Calculated properties

r2SCAN+U predicts that double perovskite Sr2CrTaO6 has a magnetization of 0.00 T.
DFT-r2SCAN predicts that Ca2RhIrO6 [C2/m] has a magnetization of 0.00 T, an unsigned degree of spin polarisation at EF of 0.00 % and an energy of the lowest non-ferromagnetic order relative to the ferromagnetic state of -24 meV per magnetic atom.
DFT-r2SCAN predicts that Y8CoNi8Bi7 [#216] has a magnetization of 0.00 T.
r2SCAN-L predicts that PaCu2Ga2 [#139] has a magnetization of 0.00 T and an unsigned degree of spin polarisation at EF of 0.00 %.
Measurements on Fe3O4 (inverse spinel, Fd-3m) find a saturation magnetisation of 0.603 T (saturation). r2SCAN+U predicts that Fe3O4 [Imma] has a magnetization of 0.62 T.
r2SCAN+U+rVV10 predicts that NiSO4 [Cmcm] has a magnetization of 0.00 T and an energy of the lowest non-ferromagnetic order relative to the ferromagnetic state of -10 meV per magnetic atom.